Simulation summary

When ordered Hf$_{0.5}$Zr$_{0.5}$O$_{2}$ (P$\bar{4}$m2, No. 115) is calculated with LDA, the calculated widest gap near the Fermi level is 4.222 eV and the calculated gap between filled and empty levels is 4.222 eV.
When a neutral Li interstitial defect in BiFe$_{2}$AlO$_{6}$ (R3, No. 146) (cell size N$_{atoms}$ = 40) is calculated with r2SCAN0 (remark: doubtful), the calculated widest gap near the Fermi level is 1.982 eV.
When a 2D form of PbI$_{2}$ is calculated with HSE06, the calculated widest gap near the Fermi level is 3.291 eV and the calculated gap between filled and empty levels is 3.291 eV.
When Bi replacing As in lucabindiite (KAs$_{4}$O$_{6}$Cl) (substitution level 1/12) is calculated with HSE06@PBE, the calculated widest gap near the Fermi level is 4.168 eV and the calculated gap between filled and empty levels is 4.168 eV.
We ran PBE+D3(BJ) on ZnSiN$_{2}$ (P3m1, No. 156) (+1.2% biaxial strain in the (0001) plane, indexed on the ordered cell) and found that its calculated widest gap near the Fermi level is 0.544 eV and its calculated gap between filled and empty levels is 0.544 eV.
When ordered Ge$_{1.5}$Si$_{1.5}$N$_{4}$ (C2, No. 5) is calculated with PBE0, the calculated widest gap near the Fermi level is 5.045 eV and the calculated gap between filled and empty levels is 5.045 eV.
We ran HSE06@PBE on Mg$_{2}$CdZnTe$_{4}$ (P1, No. 1) and found that its calculated widest gap near the Fermi level is 2.148 eV and its calculated gap between filled and empty levels is 2.148 eV.
We ran r2SCAN on InAlN2 (Cm) and found that its calculated widest gap near the Fermi level is 1.210 eV and its calculated gap between filled and empty levels is 1.210 eV. In the lab, Al0.5In0.5N (alloy, wurtzite, P63mc) shows an optical gap of 2.56 eV (film, sputtered on sapphire, degenerate n-type 10^20-10^21 cm-3, Burstein-Moss shifted).